DFT results

Compound & Case & Theory & Kinetic energy of Ti along the surface normal at t = 10.02 fs [eV] & Kinetic energy of Ti along the surface normal at t = 21.41 fs [eV] & Kinetic energy of Ti along the surface normal at t = 34.43 fs [eV] & Kinetic energy of Ti along the surface normal at t = 47.39 fs [eV] & Kinetic energy of Ti along the surface normal at t = 67.04 fs [eV] & Kinetic energy of Ti along the surface normal at t = 86.69 fs [eV] \\
\hline
initially bare TiN(100), then modified (N replaced by O: 8.4 per nm²) & recoil ejection of Ti from the surface, kick along the outward normal to the Ti atom, which has 2 Ti-N and 3 Ti-O bonds to the surface and lies 0.36 Å below the highest atom, 0.71 nm² cell at 0 K, one trajectory after a recoil of 6.922 eV & r²SCAN molecular dynamics & 6.07 & 4.88 & 3.45 & 2.41 & 1.52 & 1.11 \\